Computed values

Crystal & Space group & Theory & Formation energy [eV per atom] \\
\hline
Sb4GaAs5 & I-4 & GGA-PBEsol & 0.14 \\